## one N atom replacing one O atom in a-InGaZnO4 cooled at a rate of 270 K ps⁻¹, at an O site originally bonded to Ga at 1.84 Å, Zn at 1.98 Å, Zn at 2.15 Å, In at 2.20 Å
DD-PBE0 results
remark: a learned potential made the glass; not checked against measurements, and a related check on crystals missed; one site in one model
reaction energy E_r for occupying the vacant O site from ½N2 (charge state going from 0 to -1, electron chemical potential at the CBM, negative if downhill): -0.61 eV
reaction energy E_r for occupying the vacant O site from ½N2 (charge state going from +2 to -1, electron chemical potential at the CBM, negative if downhill): -2.28 eV

## Cl dopant at the O site of amorphous In-Ga-O with cation ratio In:Ga = 1:2, at an O site originally bonded to Ga at 1.86 Å, Ga at 1.87 Å, Ga at 2.06 Å
DD-PBE0 results
remark: a learned potential made the glass; not checked against measurements; one site in one model; includes a lasting rearrangement of the glass
reaction energy E_r for occupying the vacant O site from ½Cl2 (charge state going from 0 to +1, electron chemical potential at the CBM, negative if downhill): -2.01 eV
reaction energy E_r for occupying the vacant O site from ½Cl2 (charge state going from +2 to +1, electron chemical potential at the CBM, negative if downhill): -2.54 eV

## F dopant at the O site of amorphous Ga-Zn-O with cation ratio Ga:Zn = 2:1, at an O site originally bonded to Ga at 1.80 Å, Ga at 1.84 Å, Zn at 2.13 Å
DFT-r2SCAN results
remark: a learned potential made the glass; not checked against measurements; one site in one model
reaction energy E_r for occupying the vacant O site from ½F2 (charge state going from 0 to +1, electron chemical potential at the CBM, negative if downhill): -3.82 eV
reaction energy E_r for occupying the vacant O site from ½F2 (charge state going from +2 to +1, electron chemical potential at the CBM, negative if downhill): -4.26 eV

## F on O's site in amorphous In-Ga-Zn oxide (In:Ga:Zn = 2:1:2), at an O site originally bonded to Ga at 1.90 Å, Zn at 2.05 Å, Zn at 2.05 Å, Zn at 2.05 Å
DD-PBE0 results
remark: a learned potential made the glass; not checked against measurements; one site in one model
reaction energy E_r for occupying the vacant O site from ½F2 (charge state going from 0 to +1, electron chemical potential at the CBM, negative if downhill): -4.77 eV
reaction energy E_r for occupying the vacant O site from ½F2 (charge state going from +2 to +1, electron chemical potential at the CBM, negative if downhill): -4.56 eV

## F dopant at the O site of amorphous In-Zn-O with cation ratio In:Zn = 1:1, at an O site originally bonded to Zn at 1.93 Å, Zn at 1.95 Å, In at 2.05 Å, Zn at 2.18 Å
DFT-HSE06 results
remark: a learned potential made the glass; not checked against measurements; one site in one model
reaction energy E_r for occupying the vacant O site from ½F2 (charge state going from 0 to +1, electron chemical potential at the CBM, negative if downhill): -4.14 eV
reaction energy E_r for occupying the vacant O site from ½F2 (charge state going from +2 to +1, electron chemical potential at the CBM, negative if downhill): -3.71 eV

## O-site N dopant in amorphous InGaZnO (In/Ga/Zn = 2/1/1), at an O site originally bonded to Ga at 1.83 Å, Ga at 1.84 Å, Zn at 2.03 Å
HSE06 (relaxed in HSE06) results
remark: a learned potential made the glass; not checked against measurements, and a related check on crystals missed; one site in one model
reaction energy E_r for occupying the vacant O site from ½N2 (charge state going from 0 to -1, electron chemical potential at the CBM, negative if downhill): 0.23 eV
reaction energy E_r for occupying the vacant O site from ½N2 (charge state going from +2 to -1, electron chemical potential at the CBM, negative if downhill): 0.96 eV

## F on O's site in amorphous In-Ga-Zn oxide (In:Ga:Zn = 4:2:3), at an O site originally bonded to Ga at 1.89 Å, Ga at 1.92 Å, In at 2.29 Å, In at 2.30 Å
DFT-HSE06 results
remark: a learned potential made the glass; not checked against measurements; one site in one model
reaction energy E_r for occupying the vacant O site from ½F2 (charge state going from 0 to +1, electron chemical potential at the CBM, negative if downhill): -4.82 eV
reaction energy E_r for occupying the vacant O site from ½F2 (charge state going from +2 to +1, electron chemical potential at the CBM, negative if downhill): -3.89 eV

## N on O's site in amorphous In-Zn oxide (In:Zn = 1:3), at an O site originally bonded to Zn at 1.98 Å, Zn at 2.03 Å, Zn at 2.04 Å, In at 2.06 Å
DFT-r2SCAN results
remark: a learned potential made the glass; not checked against measurements, and a related check on crystals missed; one site in one model
reaction energy E_r for occupying the vacant O site from ½N2 (charge state going from 0 to -1, electron chemical potential at the CBM, negative if downhill): 1.18 eV
reaction energy E_r for occupying the vacant O site from ½N2 (charge state going from +2 to -1, electron chemical potential at the CBM, negative if downhill): 2.22 eV

## O-site F dopant in amorphous InGaZnO (In/Ga/Zn = 1/3/2), at an O site originally bonded to Ga at 1.86 Å, Ga at 1.87 Å, Ga at 2.19 Å, In at 2.30 Å
DD-PBE0 results
remark: a learned potential made the glass; not checked against measurements; one site in one model
reaction energy E_r for occupying the vacant O site from ½F2 (charge state going from 0 to +1, electron chemical potential at the CBM, negative if downhill): -3.40 eV
reaction energy E_r for occupying the vacant O site from ½F2 (charge state going from +2 to +1, electron chemical potential at the CBM, negative if downhill): -4.96 eV

## O-site N dopant in amorphous InGaZnO (In/Ga/Zn = 3/1/1), at an O site originally bonded to Zn at 2.00 Å, Zn at 2.06 Å, In at 2.12 Å, In at 2.21 Å
HSE06 (relaxed in HSE06) results
remark: a learned potential made the glass; not checked against measurements, and a related check on crystals missed; one site in one model
reaction energy E_r for occupying the vacant O site from ½N2 (charge state going from 0 to -1, electron chemical potential at the CBM, negative if downhill): 0.38 eV
reaction energy E_r for occupying the vacant O site from ½N2 (charge state going from +2 to -1, electron chemical potential at the CBM, negative if downhill): 0.65 eV

## Cl dopant at the O site of amorphous Ga-Zn-O with cation ratio Ga:Zn = 5:1, at an O site originally bonded to Ga at 1.87 Å, Ga at 1.93 Å, Ga at 1.95 Å
DD-PBE0 results
remark: a learned potential made the glass; not checked against measurements; one site in one model; includes a lasting rearrangement of the glass
reaction energy E_r for occupying the vacant O site from ½Cl2 (charge state going from 0 to +1, electron chemical potential at the CBM, negative if downhill): -0.37 eV
reaction energy E_r for occupying the vacant O site from ½Cl2 (charge state going from +2 to +1, electron chemical potential at the CBM, negative if downhill): -2.23 eV

## N dopant at the O site of amorphous In-Ga-O with cation ratio In:Ga = 2:1, at an O site originally bonded to Ga at 1.87 Å, Ga at 1.89 Å, In at 2.41 Å, In at 2.47 Å
DD-PBE0 results
remark: a learned potential made the glass; not checked against measurements, and a related check on crystals missed; one site in one model
reaction energy E_r for occupying the vacant O site from ½N2 (charge state going from 0 to -1, electron chemical potential at the CBM, negative if downhill): -1.28 eV
reaction energy E_r for occupying the vacant O site from ½N2 (charge state going from +2 to -1, electron chemical potential at the CBM, negative if downhill): -1.36 eV

## Cl dopant at the O site of amorphous Ga-Zn-O with cation ratio Ga:Zn = 1:1, at an O site originally bonded to Ga at 1.84 Å, Ga at 1.86 Å, Zn at 1.94 Å
DD-PBE0 results
remark: a learned potential made the glass; not checked against measurements; one site in one model
reaction energy E_r for occupying the vacant O site from ½Cl2 (charge state going from 0 to +1, electron chemical potential at the CBM, negative if downhill): -0.48 eV
reaction energy E_r for occupying the vacant O site from ½Cl2 (charge state going from +2 to +1, electron chemical potential at the CBM, negative if downhill): -2.65 eV

## O-site Cl dopant in amorphous InGaZnO (In/Ga/Zn = 1/1/4), at an O site originally bonded to Ga at 1.84 Å, Zn at 1.99 Å, In at 2.18 Å, Zn at 2.25 Å
HISS results
remark: a learned potential made the glass; not checked against measurements; one site in one model
reaction energy E_r for occupying the vacant O site from ½Cl2 (charge state going from 0 to +1, electron chemical potential at the CBM, negative if downhill): -1.88 eV
reaction energy E_r for occupying the vacant O site from ½Cl2 (charge state going from +2 to +1, electron chemical potential at the CBM, negative if downhill): -2.83 eV

## F dopant at the O site of amorphous In-Ga-O with cation ratio In:Ga = 3:1, at an O site originally bonded to In at 2.06 Å, In at 2.07 Å, In at 2.10 Å
DFT-r2SCAN results
remark: a learned potential made the glass; not checked against measurements; one site in one model
reaction energy E_r for occupying the vacant O site from ½F2 (charge state going from 0 to +1, electron chemical potential at the CBM, negative if downhill): -5.11 eV
reaction energy E_r for occupying the vacant O site from ½F2 (charge state going from +2 to +1, electron chemical potential at the CBM, negative if downhill): -4.22 eV

## O-site N dopant in amorphous InGaZnO (In/Ga/Zn = 3/2/1), mean over sites
DFT-HSE06 results
remark: a learned potential made the glass; not checked against measurements, and a related check on crystals missed
reaction energy E_r for occupying the vacant O site from ½N2 (charge state going from 0 to -1, electron chemical potential at the CBM, negative if downhill): 0.21 eV
reaction energy E_r for occupying the vacant O site from ½N2 (charge state going from +2 to -1, electron chemical potential at the CBM, negative if downhill): 0.34 eV

## O-site N dopant in amorphous InGaZnO (In/Ga/Zn = 5/1/3), at an O site originally bonded to Ga at 1.92 Å, Zn at 2.14 Å, In at 2.26 Å, In at 2.28 Å
HSE06 (relaxed in HSE06) results
remark: a learned potential made the glass; not checked against measurements, and a related check on crystals missed; one site in one model
reaction energy E_r for occupying the vacant O site from ½N2 (charge state going from 0 to -1, electron chemical potential at the CBM, negative if downhill): -0.56 eV

## O-site Cl dopant in amorphous InGaZnO (In/Ga/Zn = 10/1/1), at an O site originally bonded to In at 2.01 Å, In at 2.12 Å, In at 2.14 Å
DFT-r2SCAN results
remark: a learned potential made the glass; not checked against measurements; one site in one model
reaction energy E_r for occupying the vacant O site from ½Cl2 (charge state going from 0 to +1, electron chemical potential at the CBM, negative if downhill): -1.84 eV
reaction energy E_r for occupying the vacant O site from ½Cl2 (charge state going from +2 to +1, electron chemical potential at the CBM, negative if downhill): -1.72 eV

## F dopant at the O site of amorphous In-Ga-O with cation ratio In:Ga = 1:1, mean over sites
HSE06 (relaxed in HSE06) results
remark: a learned potential made the glass; not checked against measurements; the sites that gave a value needn't be typical
reaction energy E_r for occupying the vacant O site from ½F2 (charge state going from 0 to +1, electron chemical potential at the CBM, negative if downhill): -4.22 eV
reaction energy E_r for occupying the vacant O site from ½F2 (charge state going from +2 to +1, electron chemical potential at the CBM, negative if downhill): -4.44 eV

## N on O's site in amorphous Ga-Zn oxide (Ga:Zn = 1:5), at an O site originally bonded to Zn at 1.93 Å, Zn at 1.95 Å, Zn at 1.95 Å, Zn at 2.02 Å
DFT-HSE06 results
remark: a learned potential made the glass; not checked against measurements, and a related check on crystals missed; one site in one model
reaction energy E_r for occupying the vacant O site from ½N2 (charge state going from 0 to -1, electron chemical potential at the CBM, negative if downhill): -0.12 eV
reaction energy E_r for occupying the vacant O site from ½N2 (charge state going from +2 to -1, electron chemical potential at the CBM, negative if downhill): -2.23 eV

## O-site N dopant in amorphous InGaZnO (In/Ga/Zn = 5/1/6), at an O site originally bonded to Zn at 1.97 Å, In at 2.05 Å, In at 2.12 Å, Zn at 2.33 Å
HSE06 (relaxed in HSE06) results
remark: a learned potential made the glass; not checked against measurements, and a related check on crystals missed; one site in one model
reaction energy E_r for occupying the vacant O site from ½N2 (charge state going from 0 to -1, electron chemical potential at the CBM, negative if downhill): 1.03 eV
reaction energy E_r for occupying the vacant O site from ½N2 (charge state going from +2 to -1, electron chemical potential at the CBM, negative if downhill): 1.20 eV

## O-site F dopant in amorphous InGaZnO (In/Ga/Zn = 1/3/6), at an O site originally bonded to Zn at 1.93 Å, Zn at 1.98 Å, Zn at 2.00 Å, Zn at 2.11 Å
HISS results
remark: a learned potential made the glass; not checked against measurements; one site in one model
reaction energy E_r for occupying the vacant O site from ½F2 (charge state going from 0 to +1, electron chemical potential at the CBM, negative if downhill): -4.33 eV
reaction energy E_r for occupying the vacant O site from ½F2 (charge state going from +2 to +1, electron chemical potential at the CBM, negative if downhill): -6.12 eV

## O-site Cl dopant in amorphous InGaZnO (In/Ga/Zn = 1/2/1), at an O site originally bonded to Ga at 1.95 Å, Ga at 1.98 Å, Zn at 2.03 Å, In at 2.16 Å
HISS results
remark: a learned potential made the glass; not checked against measurements; one site in one model
reaction energy E_r for occupying the vacant O site from ½Cl2 (charge state going from 0 to +1, electron chemical potential at the CBM, negative if downhill): -2.02 eV
reaction energy E_r for occupying the vacant O site from ½Cl2 (charge state going from +2 to +1, electron chemical potential at the CBM, negative if downhill): -3.05 eV

## O-site Cl dopant in amorphous InGaZnO (In/Ga/Zn = 1/1/2), at an O site originally bonded to In at 2.04 Å, Zn at 2.07 Å, Zn at 2.10 Å, In at 2.17 Å
DD-PBE0 results
remark: a learned potential made the glass; not checked against measurements; one site in one model; includes a lasting rearrangement of the glass
reaction energy E_r for occupying the vacant O site from ½Cl2 (charge state going from 0 to +1, electron chemical potential at the CBM, negative if downhill): -1.56 eV
reaction energy E_r for occupying the vacant O site from ½Cl2 (charge state going from +2 to +1, electron chemical potential at the CBM, negative if downhill): -3.73 eV

## N on O's site in amorphous In-Ga-Zn oxide (In:Ga:Zn = 4:1:1), at an O site originally bonded to Ga at 2.07 Å, In at 2.18 Å, In at 2.19 Å, In at 2.20 Å
DD-PBE0 results
remark: a learned potential made the glass; not checked against measurements, and a related check on crystals missed; one site in one model
reaction energy E_r for occupying the vacant O site from ½N2 (charge state going from +2 to -1, electron chemical potential at the CBM, negative if downhill): 1.06 eV

## Cl on O's site in amorphous In-Ga-Zn oxide (In:Ga:Zn = 1:4:1), at an O site originally bonded to Zn at 1.96 Å, Zn at 1.98 Å, Ga at 2.02 Å, In at 2.17 Å
DFT-r2SCAN results
remark: a learned potential made the glass; not checked against measurements; one site in one model
reaction energy E_r for occupying the vacant O site from ½Cl2 (charge state going from 0 to +1, electron chemical potential at the CBM, negative if downhill): -1.86 eV
reaction energy E_r for occupying the vacant O site from ½Cl2 (charge state going from +2 to +1, electron chemical potential at the CBM, negative if downhill): -1.71 eV

## Cl on O's site in amorphous In-Zn oxide (In:Zn = 2:1), at an O site originally bonded to Zn at 1.87 Å, In at 2.04 Å, Zn at 2.05 Å
HISS results
remark: a learned potential made the glass; not checked against measurements; one site in one model
reaction energy E_r for occupying the vacant O site from ½Cl2 (charge state going from 0 to +1, electron chemical potential at the CBM, negative if downhill): -1.66 eV
reaction energy E_r for occupying the vacant O site from ½Cl2 (charge state going from +2 to +1, electron chemical potential at the CBM, negative if downhill): -3.33 eV